Simulation summary

Bi3Te2Se2 (space group No. 12) by HSE06, intrinsic part, bands filled at 300 K -> intrinsic spin Hall conductivity calculated with HSE06 84 ħ/e S/cm, σ_SH (HSE06, spin ∥ spin current) 38 ħ/e S/cm
MnOs3 (space group P63/mmc), (10-11) surface by r2SCAN -> E_surf 3.18 J m-2